First-principles data

Calculations on Ca on Zr's site next to interstitial H in monoclinic ZrO2 (P21/c) (charge 0, spin 1/2, about C1 symmetry, nucleus: O with 2 Zr at 2.09 to 2.14 Å, 1 O at 2.30 Å and 1 Ca at 2.50 Å, with the most spin) with r2SCAN on HSE06 geometries (remark: this charge is never the stable one; in a test radical the isotropic part was over 25% off the all-electron value) yield an isotropic ¹⁷O hyperfine coupling a of -84.3 MHz and an axial ¹⁷O hyperfine coupling b (A∥ = a + 2b) of -91.8 MHz.
With r2SCAN on HSE06 geometries, we obtain for the Zr–N complex (Zr_Hf–N_O) in monoclinic hafnium(IV) oxide (charge +2, spin 1/2, on the O site with 3 Hf at a mean 2.08 Å, about C1 symmetry, nucleus: O with 1 Zr at 2.07 Å and 2 Hf at 2.08 to 2.15 Å, 2.62 Å from the atom with the most spin) (remark: in a test radical the isotropic part was over 25% off the all-electron value) an isotropic ¹⁷O hyperfine coupling a of -7.35 MHz and an axial ¹⁷O hyperfine coupling b (A∥ = a + 2b) of -5.81 MHz.
Calculations on a substitutional Zn impurity at the Y site (Zn_Y) in cubic yttrium sesquioxide (charge 0, spin 1/2, on the Y site with 6 O at a mean 2.28 Å, about C1 symmetry, nucleus: O with 3 Y at 2.26 to 2.37 Å, with the most spin) with HSE (remark: a lower, rearranged state exists) yield an isotropic ¹⁷O hyperfine coupling a of -41.9 MHz, an axial ¹⁷O hyperfine coupling b (A∥ = a + 2b) of -122 MHz, a quadrupole coupling eQVzz/h of ¹⁷O of -14.9 MHz, a field-gradient asymmetry η of 0.06, a net spin on the atom (in its Voronoi cell) of 0.835 electrons and a net s spin on the atom (in its PAW sphere) of 0.011 electrons.
With DD-PBE0 on HSE06 geometries, we obtain for the Mg–Mg complex (Mg_Al–Mg_Al) in θ-aluminum(III) oxide (charge +1, spin 3/2, on the Al site with 4 O at a mean 1.77 Å and the Al site with 6 O at a mean 1.93 Å, about C1 symmetry, nucleus: O with 2 Al at 1.82 to 1.92 Å and 1 Mg at 1.93 Å, 2.97 Å from the atom with the most spin) an isotropic ¹⁷O hyperfine coupling a of -24.4 MHz, an axial ¹⁷O hyperfine coupling b (A∥ = a + 2b) of -35.7 MHz, a quadrupole coupling eQVzz/h of ¹⁷O of -10.7 MHz and a net spin on the atom (in its Voronoi cell) of 0.670 electrons.
Calculations on Pt on Mg's site in MgO (Fm-3m) (charge -1, spin 1/2, about D4h symmetry, nucleus: O with 5 Mg at 1.89 to 2.08 Å, 2.45 Å from the atom with the most spin, mean of 2 alike) with DD-PBE0 on HSE06 geometries yield an isotropic ¹⁷O hyperfine coupling a of 16.9 MHz, an axial ¹⁷O hyperfine coupling b (A∥ = a + 2b) of 1.40 MHz, a quadrupole coupling eQVzz/h of ¹⁷O of 0.98 MHz and a net spin on the atom (in its Voronoi cell) of -0.017 electrons.
Calculations on an O vacancy defect (Vac_O) in zircon-type ZrSiO4 (charge +1, spin 1/2, about Cs symmetry, nucleus: O with 1 Si at 1.63 Å and 2 Zr at 2.16 to 2.23 Å, 3.51 Å from the atom with the most spin, mean of 2 alike) with PBEsol on HSE06 geometries (remark: this charge is never the stable one) yield an isotropic ¹⁷O hyperfine coupling a of -4.16 MHz, an axial ¹⁷O hyperfine coupling b (A∥ = a + 2b) of -2.41 MHz, a quadrupole coupling eQVzz/h of ¹⁷O of -2.21 MHz and a net spin on the atom (in its Voronoi cell) of 0.026 electrons.
With DD-PBE0 on HSE06 geometries, we obtain for Cd on In's site in bixbyite In2O3 (Ia-3) (charge +1, spin 1, on the In site with 6 O at a mean 2.19 Å, about C2 symmetry, nucleus: O with 3 In at 2.19 to 2.29 Å and 1 Cd at 2.36 Å, with the most spin, mean of 2 alike) (remark: a lower, rearranged state exists) an isotropic ¹⁷O hyperfine coupling a of -18.3 MHz, an axial ¹⁷O hyperfine coupling b (A∥ = a + 2b) of -48.2 MHz, a quadrupole coupling eQVzz/h of ¹⁷O of -10.4 MHz and a net spin on the atom (in its Voronoi cell) of 0.623 electrons.
Calculations on the C–Be complex (C_O–Be_Ga) in β-gallium sesquioxide (charge 0, spin 1/2, on the Ga site with 4 O at a mean 1.84 Å and the O site with 3 Ga at a mean 1.87 Å, about C1 symmetry, nucleus: O with 1 C at 1.47 Å and 3 Ga at 1.99 to 2.23 Å, 1.47 Å from the atom with the most spin) with DD-PBE0 on HSE06 geometries (remark: this charge is never the stable one) yield an isotropic ¹⁷O hyperfine coupling a of -7.60 MHz, an axial ¹⁷O hyperfine coupling b (A∥ = a + 2b) of -9.09 MHz, a quadrupole coupling eQVzz/h of ¹⁷O of -6.64 MHz and a net spin on the atom (in its Voronoi cell) of 0.050 electrons.
Calculations on a substitutional Tc impurity at the Ge site (Tc_Ge) in tetragonal germanium(IV) oxide (charge +1, spin 1, about C2h symmetry, nucleus: O with 1 Tc at 1.91 Å and 2 Ge at 1.91 Å, 1.91 Å from the atom with the most spin, mean of 2 alike) with DD-PBE0 on HSE06 geometries (remark: the ground state is unsure) yield an isotropic ¹⁷O hyperfine coupling a of 3.42 MHz, an axial ¹⁷O hyperfine coupling b (A∥ = a + 2b) of 2.73 MHz, a quadrupole coupling eQVzz/h of ¹⁷O of 4.42 MHz and a net spin on the atom (in its Voronoi cell) of 0.006 electrons.
Calculations on the Na–Na complex (Na_Sr–Na_Sr) in tetragonal strontium titanium trioxide (charge -1, spin 1/2, about C1 symmetry, nucleus: O with 2 Ti at 1.90 to 1.98 Å and 2 Sr at 2.69 to 2.73 Å, 2.72 Å from the atom with the most spin, mean of 2 alike) with DD-PBE0 on HSE06 geometries (remark: this charge is never the stable one; some of the distortion may be the host's own) yield an isotropic ¹⁷O hyperfine coupling a of -7.34 MHz, an axial ¹⁷O hyperfine coupling b (A∥ = a + 2b) of -10.1 MHz and a net spin on the atom (in its Voronoi cell) of 0.059 electrons.
Calculations on the W–La complex (W_Hf–La_Zr) in HfZrO4 (hafnium zirconate) (Pc) (polar orthorhombic phase, Hf and Zr in alternate (001) planes, charge -1, spin 1, about C1 symmetry, nucleus: O with 1 W at 2.10 Å, 2 Zr at 2.15 to 2.32 Å and 1 Hf at 2.21 Å, 2.1 Å from the atom with the most spin) with r2SCAN on HSE06 geometries (remark: in a test radical the isotropic part was over 25% off the all-electron value) yield an isotropic ¹⁷O hyperfine coupling a of -2.26 MHz and an axial ¹⁷O hyperfine coupling b (A∥ = a + 2b) of 1.58 MHz.
With DD-PBE0 on HSE06 geometries, we obtain for the Mg–Mg complex (Mg_Si–Mg_Si) in alpha-quartz silicon(IV) oxide (charge -1, spin 1/2, about C1 symmetry, nucleus: O with 1 O at 1.32 Å and 1 Mg at 2.25 Å, part of the defect and with the most spin) an isotropic ¹⁷O hyperfine coupling a of -71.0 MHz, an axial ¹⁷O hyperfine coupling b (A∥ = a + 2b) of -126 MHz, a quadrupole coupling eQVzz/h of ¹⁷O of 19.6 MHz and a net spin on the atom (in its Voronoi cell) of 0.730 electrons.
With r2SCAN on HSE06 geometries, we obtain for a substitutional Cr impurity at the Ti site (Cr_Ti) in rutile (titanium(IV) oxide) (charge +1, spin 1/2, about C1 symmetry, nucleus: O with 1 Cr at 1.62 Å and 2 Ti at 2.22 Å, 1.62 Å from the atom with the most spin) (remark: in a test radical the isotropic part was over 25% off the all-electron value) an isotropic ¹⁷O hyperfine coupling a of 13.2 MHz and an axial ¹⁷O hyperfine coupling b (A∥ = a + 2b) of 4.03 MHz.
With r2SCAN on HSE06 geometries, we obtain for a substitutional Pd impurity at the Zn site (Pd_Zn) in ZnO (zinc monoxide) (charge +2, spin 1, about C3v symmetry, nucleus: O with 1 Pd at 2.01 Å and 3 Zn at 2.05 Å, 2.01 Å from the atom with the most spin) (remark: in a test radical the isotropic part was over 25% off the all-electron value) an isotropic ¹⁷O hyperfine coupling a of -2.98 MHz and an axial ¹⁷O hyperfine coupling b (A∥ = a + 2b) of 2.32 MHz.
With HSE, we obtain for F on O's site next to Si on Hf's site in HfSiO4 (I41/amd) (charge +2, spin 1/2, about C1 symmetry, nucleus: O with 1 Si at 1.67 Å and 1 Hf at 2.15 Å, with the most spin) an isotropic ¹⁷O hyperfine coupling a of -47.9 MHz, an axial ¹⁷O hyperfine coupling b (A∥ = a + 2b) of -115 MHz, a quadrupole coupling eQVzz/h of ¹⁷O of -12.6 MHz, a field-gradient asymmetry η of 0.65, a net spin on the atom (in its Voronoi cell) of 0.743 electrons and a net s spin on the atom (in its PAW sphere) of 0.011 electrons.